Simulation summary

crystal; space group; theory; ε″ (interband, 0.5 eV); ε″ (interband, 0.75 eV); ε″ (interband, 1 eV); ε″ (interband, 1.25 eV); ε″ (interband, 1.5 eV); ε″ (interband, 2 eV)
MoNiP; P-62m, no. 189; r²SCAN; 61; 40; 29; 34; 31; 20